Simulation summary

Crystal  Case  Functional  Remark  IR intensity per cell summed over both in-plane directions [km/mol]
hydroxylated α-cristobalite SiO2(101) (single silanols, 4.9 OH/nm²)  band of the C-C stretch of CH3 bonded to C (mixed with the symmetric N-C stretch of CH2 bonded to C and N; rock of CH3 bonded to C; the higher in wavenumber of 2 such; 5 modes per cell) at the reacting site after the step O-H* + Hf(NEt2)4 → O-Hf(NEt2)3* + HNEt2, 1.6 nm² cell  DFT-PBEsol  not checked against measurements; the product may have lower forms; rough, from few k-points  170